Computed values

According to PBEsol+DMFT, GaV₂C MAX phase has a largest lasting moment of a d shell in the paramagnet of 0.123 μB and a largest instantaneous moment of a d shell of 1.793 μB.